{"formula": "initially bare anatase TiO2(001) surface at an adsorbed HCl coverage of 3.1 nm⁻²", "case": "cell area 1.28 nm²", "xc": "r²SCAN+rVV10", "remark": "a rebuilt layer, which a real surface needn't reach; from a provisional projection; the starting surface has a lower form", "mean ICOHP per Cl-Ti bond, added Cl with 1 Ti neighbors [eV]": -3.95, "ICOBI-derived mean bond order of Cl–Ti bonds formed by added Cl having 1 Ti in the first coordination shell": 0.77}
{"formula": "β-gallium(III) oxide", "sg": "C2/m", "case": "Be_Ga-Li_Ga complex, charge 0, spin 1/2, on the Ga site with 4 O at a mean 1.84 Å and the Ga site with 4 O at a mean 1.84 Å, about C1 symmetry, nucleus: Li with 4 O at 1.85 to 2.10 Å, part of the defect, 1.93 Å from the atom with the most spin", "xc": "HSE06", "contact hyperfine coupling to the lithium-7 nucleus [MHz]": -2.85, "axial component b of the ⁷Li hyperfine tensor (A∥ = A_iso + 2b) [MHz]": 2.42, "⁷Li quadrupolar coupling constant C_Q [MHz]": 0.27, "asymmetry parameter of the electric-field-gradient (EFG) tensor": 0.86, "net spin within the atom's Voronoi cell [electrons]": -0.003, "l = 1 component of the spin population in the atom's PAW sphere [electrons]": -0.001}